Within RPBE//rev-vdW-DF2, the reaction Ru(Me-amd)2(CO)2* → Ru(Me-amd)2(CO)* + CO* on Ru(0001) precovered with 23.9 B per nm² (1.59 nm² cell, Me-amd: N,N'-dimethylacetamidinate) (remark: the barrier may be too high, as the path starts above the reactants' lowest state; the surface itself rearranges; the search may have missed a lower arrangement of the layer; the clean surface was searched harder than the layer; it binds differently on the clean surface) is found to have a ΔETS relative to the clean surface (gas-phase reference for both) of 3.51 eV. the reaction SiH3CH3* → SiH2CH3* + H* on Si-terminated CoSi2(111) precovered with 5.4 CH3 per nm² (1.12 nm² cell) was studied in optB88-vdW//rev-vdW-DF2 (remark: the same calculation in rev-vdW-DF2 missed its lab check on clean surfaces' barriers; the surface itself rearranges; DFT didn't follow the whole path; it binds differently on the clean surface), where its ΔETS relative to the clean surface (gas-phase reference for both) equals -0.15 eV. the reaction CH3CH2I* → CH3CHI* + H* on Ir(111) precovered with 3.1 acac per nm² (1.61 nm² cell, acac: acetylacetonate) was studied in RPBE//rev-vdW-DF2 (remark: the layer has a lower arrangement that the search missed; the layer rearranges into a higher form than its reference, and a lower one may exist; the search may have missed a lower arrangement of the layer; it binds differently on the clean surface; the clean surface's cell may differ in width), where its ΔETS relative to the clean surface (gas-phase reference for both) equals 2.68 eV. Within RPBE//rev-vdW-DF2, N2H4* decomposition to 2 NH2* on the (321) surface of molybdenum already carrying 2.4 cyclopentadienyl (Cp) groups per square nanometer (1.67 nm² of surface per periodic cell) (remark: the layer has a lower arrangement that the search missed; the clean surface's cell may differ in width) is found to have a ΔETS relative to the clean surface (gas-phase reference for both) of 0.93 eV. the reaction Rh(CH2CHCH2)(CO)2* → Rh(CH2CHCH2)(CO)* + CO* on Si-terminated MnP-type RhSi(011) (axes b < a < c) precovered with 3.8 CH2CHCH2 per nm² (1.58 nm² of surface per periodic cell) was studied in rev-vdW-DF2 (remark: this method missed its lab check on clean surfaces' barriers; the layer has a lower arrangement that the search missed; the layer rearranges into a higher form than its reference, and a lower one may exist; the clean surface's value is doubtful), where its ΔETS relative to the clean surface (gas-phase reference for both) equals 0.93 eV. Within r²SCAN+rVV10//rev-vdW-DF2, the reaction SiH4* + Br* → SiH3* + HBr* on Si-terminated tetragonal MoSi2(112) precovered with 6.5 Br per nm² (1.24 nm² cell) (remark: the same calculation in rev-vdW-DF2 missed its lab check on clean surfaces' barriers; the layer has a lower arrangement that the search missed; the surface itself rearranges; the layer rearranges into a higher form than its reference, and a lower one may exist) is found to have a ΔETS relative to the clean surface (gas-phase reference for both) of 1.35 eV. the reaction NiCp(NO)* → Ni(NO)* + (Cp)* on Si-terminated NiSi2(111) precovered with 5.2 I per nm² (1.15 nm² of surface per periodic cell) was studied in r²SCAN+rVV10//rev-vdW-DF2 (remark: the same calculation in rev-vdW-DF2 missed its lab check on clean surfaces' barriers; it binds differently on the clean surface), where its ΔETS relative to the clean surface (gas-phase reference for both) equals 1.29 eV. CH3OH* → CH3O* + H* on Rh(111) with 2.5 nm⁻² of preadsorbed N,N'-dimethylacetamidinate (1.57 nm² cell, Me-amd: N,N'-dimethylacetamidinate) was studied in RPBE//rev-vdW-DF2 (remark: it binds differently on the clean surface; the clean surface's cell may differ in width), where its ΔETS relative to the clean surface (gas-phase reference for both) equals 0.24 eV. Within rev-vdW-DF2, the Ni(CO)4* → Ni(CO)3* + CO* step on a mixed Ni/Si-terminated NiSi(111) slab carrying 4.3 co-adsorbed I per nm² (1.16 nm² of surface per periodic cell) (remark: this method missed its lab check on clean surfaces' barriers; it binds differently on the clean surface; the clean surface's value is doubtful) is found to have a ΔETS relative to the clean surface (gas-phase reference for both) of 1.06 eV. the reaction Cu(Me-amd)* → Cu* + Me-amd* on Al-terminated θ-CuAl2(001) precovered with 21.9 Cu per nm² (1.46 nm² cell, Me-amd: N,N'-dimethylacetamidinate) was studied in RPBE//rev-vdW-DF2 (remark: the layer has a lower arrangement that the search missed; the barrier may be too high, as the path starts above the reactants' lowest state; the surface itself rearranges; counts from the reactant's rearranged layer; the top may be too high, as its layer is in a higher form than the reactant's; the layer is metastable; the clean surface was searched harder than the layer; the clean surface's value is doubtful), where its ΔETS relative to the clean surface (gas-phase reference for both) equals 0.95 eV. the surface reaction Si2Cl6(ads) → 2 SiCl3(ads) on Si-terminated C54-TiSi2(111) with 3.7 N(CH3)2 per nm² coadsorbed (1.36 nm² of surface per periodic cell) was studied in r²SCAN+rVV10//rev-vdW-DF2 (remark: the same calculation in rev-vdW-DF2 missed its lab check on clean surfaces' barriers; only an estimate, as no saddle converged; the clean surface's value is doubtful; it binds differently on the clean surface), where its ΔETS relative to the clean surface (gas-phase reference for both) equals 1.24 eV. the reaction CHC* → C2* + H* on Si-terminated NbSi2(10-12) precovered with 11.7 Si per nm² (1.53 nm² cell) was studied in r²SCAN+rVV10//rev-vdW-DF2 (remark: the same calculation in rev-vdW-DF2 missed its lab check on clean surfaces' barriers; the layer has a lower arrangement that the search missed; the barrier may be too high, as the path starts above the reactants' lowest state; the surface itself rearranges; a lower path, on which other bonds change too, may exist), where its ΔETS relative to the clean surface (gas-phase reference for both) equals 1.08 eV. Within RPBE//rev-vdW-DF2, the CoH(PF3)4* → CoH(PF3)3* + PF3* step on a mixed Co/Si-terminated CoSi(100) slab carrying 10.2 co-adsorbed H per nm² (1.56 nm² of surface per periodic cell) (remark: only an estimate, as no saddle converged; the clean surface's value is doubtful) is found to have a ΔETS relative to the clean surface (gas-phase reference for both) of 2.11 eV. the reaction Ni(PF3)* → Ni* + PF3* on Ni-terminated δ-Ni2Si(100) (axes b < a < c) precovered with 15.3 Si per nm² (1.05 nm² cell) was studied in optB88-vdW//rev-vdW-DF2 (remark: the same calculation in rev-vdW-DF2 missed its lab check on clean surfaces' barriers; it binds differently on the clean surface; the clean surface's value is doubtful), where its ΔETS relative to the clean surface (gas-phase reference for both) equals 0.47 eV. Within optB88-vdW//rev-vdW-DF2, the reaction SiH3Cl* → SiH3* + Cl* on Ru/Si-terminated CsCl-type RuSi(110) precovered with 16.5 Ru per nm² (0.97 nm² cell) (remark: the same calculation in rev-vdW-DF2 missed its lab check on clean surfaces' barriers; the surface itself rearranges; the program warned about an electronic state; only an estimate, as no saddle converged; a reactant or product has no intact minimum; it binds differently on the clean surface) is found to have a ΔETS relative to the clean surface (gas-phase reference for both) of 0.40 eV. Within optB88-vdW//rev-vdW-DF2, the formation of Al(CH3)2* and H* from AlH(CH3)2* on the Al/Ir-terminated IrAl(110) slab at an initial coverage of 15.6 Ir* per nm² (1.02 nm² of surface per periodic cell) (remark: the same calculation in rev-vdW-DF2 missed its lab check on clean surfaces' barriers; the clean surface was searched harder than the layer; the clean surface's value is doubtful) is found to have a ΔETS relative to the clean surface (gas-phase reference for both) of -0.41 eV. Within RPBE//rev-vdW-DF2, the surface reaction AlH(CH3)2* → Al(CH3)2* + H* over Al3Sc(111) (Al/Sc termination) at an acac coverage of 2.5 per nm² (2.03 nm² cell, acac: acetylacetonate) (remark: the layer rearranges into a higher form than its reference, and a lower one may exist; the clean surface was searched harder than the layer; it binds differently on the clean surface; the clean surface's cell may differ in width; the top lies below the separated reactants or products) is found to have a ΔETS relative to the clean surface (gas-phase reference for both) of -0.14 eV. MoOCl4(ads) → MoCl4(ads) + O(ads) on Mo3Si(110) (Si termination, Cl precoverage 7.4 nm⁻²) (1.35 nm² of surface per periodic cell) was studied in RPBE//rev-vdW-DF2 (remark: the layer rearranges into a higher form than its reference, and a lower one may exist; it binds differently on the clean surface), where its ΔETS relative to the clean surface (gas-phase reference for both) equals 4.43 eV.